Simulation summary

Ag₄CaGe₂ [Cmmm]
functional: r2SCAN
reflectance at 450 nm: 53 %
reflectance at 550 nm: 56 %
reflectance at 633 nm: 56 %
reflectance at 650 nm: 56 %